Compound & Space group & Case & Functional & Remark & Result \\
\hline
Cu & Fm$\bar{3}$m & Mn solute substituting for Cu at the edge dislocation with Burgers vector 1/2⟨110⟩, slip vector 1/2⟨110⟩ on (111), line sense along ⟨112⟩, one defect per 8.7 Å of dislocation length & PBEsol & - & shortest interatomic distance to Mn in the bulk crystal 2.54 angstrom; q_Löwdin(Mn), bulk 0.20 e; Hirshfeld magnetic moment of Mn in the bulk 3.37 Bohr magnetons \\
alpha-quartz O$_2$Si & P3$_2$21 & Fe$_{\mathrm{i}}$, total magnetic moment 4 μB for q = 0 and 3 μB for q = -1 & HISS & the carrier changes its orbital on the way; one vibration describes it poorly; from an extrapolated curve; such barriers missed their lab check, and real ones can be far lower & classical electron capture barrier at charge 0 from the configuration coordinate diagram 0.00 eV \\
one extra H2O molecule (intact or dissociated into two OH groups) in low-density a-InGaZnO$_4$ (4.75 g/cm³) & - & at a site beside a void where it rests at charge 0 as two hydroxyls, with O bonded to Zn at 2.01 Å, In at 2.29 Å, In at 2.30 Å, and O bonded to Ga at 1.91 Å, In at 2.35 Å & r2SCAN & a learned potential made the glass; not checked against measurements, and a related check on crystals missed; one site in one model & relative energy of the two-OH form (intact molecule taken as zero) -0.52 eV \\
the aqueous cleavage of the Si-N bond of Si(NH2)3-NHBH2 (a cluster model of SiBN) by F⁻ & - & 3 further explicit waters, etchant at 1 mol/L, associative path & ωB97M-V/SMD//B3LYP-D4 & this method missed its lab check & relative electronic energy of the pre-reactive complex (separated reactants set to zero) -44.3 kJ mol⁻¹; relative electronic energy of TS1 (Si–F bond forming, separated reactants = 0) -7.1 kJ mol⁻¹; electronic energy ΔE of the addition intermediate referenced to the free reactants -40.1 kJ mol⁻¹; E$_{elec}$(TS2, Si–N breaking and H transfer) − E$_{elec}$(separated reactants) 44.2 kJ mol⁻¹; relative electronic energy of the product complex (separated reactants set to zero) -78.4 kJ mol⁻¹ \\
wurtzite-structure Ga$_{0.75}$Sc$_{0.25}$N with 8.33% of its cation sites occupied by La & - & σ = 0, monodomain, single SQS configuration, Ga$_{32}$Sc$_{12}$La$_4$N$_{48}$ & r2SCAN & not checked against measurements & stiffness coefficient C11 249 GPa; stiffness coefficient C12 132 GPa; stiffness coefficient C13 109 GPa; stiffness coefficient C33 224 GPa; stiffness coefficient C44 66 GPa \\
dissociative attachment of a free electron to B$_2$(OH)$_4$ (gas phase, products HOB(OH)B(O)OH⁻ and H) & - & parent molecule: tetrahydroxydiboron & CCSD(T)//ωB97X-D3(BJ) & not checked against measurements & thermodynamic threshold energy at 0 K 1.56 eV \\
isolated system of one neutral magnesium atom and one neutral mercury atom & - & lowest electronic state found, interaction energy divided by the bare nuclear Coulomb repulsion & scalar-relativistic r²SCAN & not checked against measurements & screening function at r = 1.2 Å 0.00466; screening function at r = 1.3 Å 0.00338; screening function at r = 1.4 Å 0.00248; screening function at r = 1.5 Å 0.00184; screening function at r = 1.6 Å 0.00137; screening function at r = 1.8 Å 0.000754 \\
short-circuited Al(001)/KNbO$_3$(001)/Al(001) capacitor with a tetragonal P4mm film & - & 17 cation planes thick, ending in KO, fcc Al strained to fit the film, abrupt single-domain model & TASK on r²SCAN+rVV10 geometries & the same calculation in r2SCAN+rVV10 missed its lab check; an electrode reconstructed; sensitive to the k-mesh; carriers spilled into the film in r2SCAN+rVV10, so barriers and fields reflect a pinned band edge, not the interface; includes any change in the interface's bonding & ferroelectric modulation of the electron barrier height (polarisation away from minus towards the electrode) 0.27 eV \\
PH adsorbed on the Rh (211) facet & - & - & rev-vdW-DF2 & - & minimum adsorbate–surface P–Rh distance 2.31 angstrom; phosphorus–hydrogen bond length in the adsorbate 1.43 angstrom \\
single Al adatom on a free-standing pristine 1H-WSe$_2$ monolayer & - & relaxed adsorbed position, 81 atoms per periodic cell of the sheet & HSE06+rVV10 on r²SCAN+rVV10 geometries & the spin state depends on the k-mesh & E$_{HOMO}$ vs. vacuum level on the side with the atom -3.63 eV; LUMO level, with the atom-side vacuum level as zero -3.36 eV \\
InP & - & C$_{\mathrm{P}}$-H$_{\mathrm{i}}$ complex, C3v-symmetric defect, net charge 0 & RPBE at r²SCAN's lattice & - & length of the H–C bond at the defect center in a supercell of 64 lattice sites with single-k-point sampling 1.113 angstrom \\
unsupported (111) nanosheet comprising 4 cationic layers of orthorhombic Pca21-Hf$_{0.5}$Zr$_{0.5}$O$_2$ & - & polar axis: c, ordering: alternate Hf and Zr planes, cell area: 45 Å², adsorbed per face: 4 H$_2$O/cell, positive-to-negative face transfer: 1 H⁺/cell & LDA on r²SCAN+rVV10 geometries & not checked against measurements; some molecules are loosely bound and turn easily; sensitive to the arrangement of H & vacuum level (VL) offset of the +P face with respect to the −P face 0.57 eV \\
aqueous-phase ligand exchange equilibrium [Y(H$_2$O)$_8$]³⁺ + NH$_3$ ⇄ [Y(NH$_3$)(H$_2$O)$_7$]³⁺ + H$_2$O & - & - & LC-ωPBE-D3(BJ)/SMD//B3LYP-D4 with no outer waters & the same calculation in ωB97M-V/SMD missed its lab check; the method's mean absolute error on like measurements is 8.8 log units & log K for binding at 25 °C 2.2 \\
wurtzite CdSe & P6$_3$mc & Zn$_{\mathrm{i}}$, using elemental reference phases for the atomic chemical potentials & HSE06 & a lower state may be missing; the guest may have taken a host atom's site; not checked against measurements & defect formation enthalpy with the Fermi energy at midgap 0.33 eV; ground-state defect charge for E$_F$ − E$_V$ = E$_g$/2 2 e; defect formation energy at the valence band maximum (q = +2) -1.25 eV \\
HfO$_2$ with the monoclinic P21/c structure, Pr acceptors on 12.5% of the cation sublattice, O-site vacancies (3.12%) providing charge compensation & - & stress-free, Hf$_{28}$Pr$_4$O$_{62}$ SQS supercell, one configuration & r²SCAN+rVV10 & not checked against measurements & mean electronic dielectric constant 4.51 \\
PtAl2 & Fm-3m & C migration by the interstitial mechanism & r²SCAN+rVV10 + harmonic transition-state theory on rescaled r²SCAN geometries and vibrations & not checked against measurements; a lower, broken-up form of the interstitial isn't counted & common logarithm of the diffusion constant in m² s⁻¹ at 100 °C -20.1; common logarithm of the diffusion constant in m² s⁻¹ at 400 °C -13.9; common logarithm of the diffusion constant in m² s⁻¹ at 800 °C -11.1; diffusion E$_a$ (local Arrhenius slope, 400 °C) 1.02 eV; base-10 logarithm of the Arrhenius prefactor for diffusion in m²/s at 400 °C -6.3 \\
β-Ga2O3 (C2/m) with Ge on 2.5% of the Ga sites (9.5×10²⁰ cm⁻³) & - & periodic array of neutral dopants, site beside 4 O, at the undoped r2SCAN lattice, site symmetry m, no spin-orbit coupling & HSE06 on r²SCAN geometries & not checked against measurements; another form is close in energy, and other methods may prefer it & number of delocalised electrons contributed per dopant 1 \\
beta-Ga2O3 & C2/m & interstitial N, net spin 1 μB at charge 0 and 0 μB at charge -1, in a metastable form at charge -1 & r²SCAN + one-dimensional multiphonon theory with HSE06 coupling & a lower electronic state was found; such values missed their lab check badly, and real capture can be far faster & electron-capture cross section of the 0 charge state at 300 K, direct multiphonon process 2e-20 cm² \\
antipolar Pbca-HfO$_2$ with 18.8% of the host cations replaced by cerium & - & stress-free, Hf$_{26}$Ce$_6$O$_{64}$ SQS supercell, one configuration & LDA & - & short lattice constant of the pseudocubic cell 5.051 angstrom; intermediate axis length of the pseudocubic unit cell 5.085 angstrom; longest pseudocubic lattice parameter 5.224 angstrom \\
the aqueous cleavage of the Hf-O bond of Hf(OH)3-OHf(OH)3 (a cluster model of HfO2) by HF2⁻ & - & 2 further explicit waters, etchant at 1 mol/L, a path on which the metal first binds the new group & PBE0-D3(BJ)/SMD//B3LYP-D4 & this method missed its lab check; the metal has fewer neighbors than in many solids, so may react far more easily than its film; the metal may hold too few waters; ωB97M-V's barriers on metals are below measured ones; forms with a further bridge, which can be much lower, were left out & activation free energy at 25 °C (largest rise from the reactants or any earlier minimum) 56.9 kJ mol⁻¹; log10 of the Eyring rate constant per bond (s⁻¹) at 25 °C and 1 M etchant 2.8 \\
amorphous Ga-Zn oxide (Ga:Zn = 1:2) & - & O atom (of a hydroxyl; neighbours Ga at 1.87 Å (which has 3 O), Zn at 2.03 Å (4 O), Zn at 2.15 Å (4 O); H at 1.020 Å; 1.02 Å from the defect) at an O vacancy holding two H (charge +2; as one H on metal and a hydroxyl; the missing O was bonded to 2 Ga and 1 Zn; nearest metals Ga at 1.8 Å, Ga at 1.9 Å, Zn at 2.3 Å, Zn at 2.7 Å and Zn at 3.6 Å) & r²SCAN ΔSCF & a learned potential made the glass; without the cell's charged background, about 0.2 eV higher per unit of positive charge & oxygen 1s core-level binding energy minus its mean value in the film without defects 2.14 eV \\
wet-etch step in which aqueous OH⁻ cleaves the Si-Si dimer bond of SiF-Si on the H-capped nine-atom Si(100) cage representing silicon & - & microsolvated by 3 extra waters, 1 mol/L etchant, associative route & LC-ωPBE-D3(BJ)/SMD//B3LYP-D4 & this method missed its lab check & activation free energy at 25 °C (largest rise from the reactants or any earlier minimum) 42.5 kJ mol⁻¹; log10 of the Eyring rate constant per bond (s⁻¹) at 25 °C and 1 M etchant 5.3 \\
otherwise H-covered Ge(001)-2×1 & - & reaction SnH4(g) → SnH3* + H* (dissociative adsorption) at the two atoms of one dimer (bare Ge and bare Ge), 2.56 nm² cell & r²SCAN+rVV10 & not checked against measurements & ΔE$_{ads}$ before reaction (negative if bound) -0.56 eV; reaction energy from separated reactants to product -2.06 eV \\
a Si dangling bond (backed by three O) with B in place of the Si near the interface of SiO2 on Si(001) & - & 3.1 Å into the amorphous SiO2 from interface 1 & HISS & one site in one model; shallow levels aren't counted & q for all E$_F$ within the Si band gap 0.00 e \\
SiH$_3$OH(ads) on Mo$_3$Si(110) with Si termination & - & - & rev-vdW-DF2 & this method missed its lab check on binding energies & harmonic-oscillator adsorption free energy at 10 Pa, 200 °C -0.26 eV; harmonic-oscillator adsorption free energy at 10 Pa, 300 °C 0.01 eV; harmonic-oscillator adsorption free energy at 10 Pa, 400 °C 0.28 eV \\
wurtzite-structure Al$_{0.75}$Sc$_{0.25}$N with 8.33% of its cation sites occupied by La & - & (0001)-oriented film at 0% biaxial strain, single Al$_{32}$Sc$_{12}$La$_4$N$_{48}$ special quasirandom structure & LDA & the same calculation in r2SCAN+rVV10 missed its lab check & thickness-extensional coupling factor squared, k_t² 17.5 % \\
gas-phase reaction LaBr3 → LaBr2 + Br & - & - & ωB97M(2)//PBE0-D3(BJ) & not checked against measurements & DH_298 (bond dissociation enthalpy) 453.5 kJ mol⁻¹ \\
CoSi$_2$ & - & close-packed A-step edge (square microfacet) on the (111) face, fluorite structure, unreconstructed, terraces terminated by a complete Si-Co-Si trilayer, single-layer step, from vicinal (113) with terrace width 5.4 Å, third most stable edge termination in PBEsol at mid-range chemical potentials, lowest-coordinated atom 4-fold Co, Si deficit of 1 per period relative to bulk plus terraces & RPBE on rescaled PBEsol geometries & such dipoles came out smaller than the few measured ones & step-induced dipole moment μ per edge repeat (μ > 0 lowers the work function) 0.651 D \\
the reaction HfNCl* → HfN* + Cl* on Hf/N-terminated HfN(100) & - & - & optB88-vdW//rev-vdW-DF2 & the same calculation in rev-vdW-DF2 missed its lab check; the program warned about an electronic state & energy barrier for the surface reaction from the adsorbed initial state 0.63 eV \\
amorphous 2:3:1 indium-gallium-zinc oxide & - & Ga atom (bonded to 4 O; 3.53 Å from the defect) at an O vacancy holding one H (charge +1; as H on metal; the missing O was bonded to 1 In and 2 Ga; nearest metals Ga at 2.0 Å, In at 2.0 Å, Ga at 2.4 Å, Ga at 3.5 Å and Zn at 3.5 Å) & LAK on r²SCAN geometries & such values missed their lab check; a learned potential made the glass & NQCC C_Q for Ga-71 9.3 MHz \\
Si–Br bond-breaking reaction in the aqueous acid hydrolysis of SiH$_3$-Br by H$_3$O⁺ & - & microsolvated by 3 extra waters, 1 mol/L etchant, associative route & r²SCAN-D4/SMD//B3LYP-D4 & this method missed its lab check; no saddle was found, so a constrained structure stands in for it; probably too high, as the hydronium must stay beside the bond & relative Gibbs energy of TS1 (Si-O formation, 25 °C, separated reactants taken as zero) 54.3 kJ mol⁻¹ \\
Al$_4$Pt$_{13}$Y$_6$ & Im$\bar{3}$m & relaxed using the r2SCAN functional & r²SCAN + SOC + Boltzmann transport with a constant mean free path & the same calculation in r2SCAN missed its lab check & weak-field ordinary Hall coefficient at 295 K 2.58 ×10⁻¹⁰ m³/C \\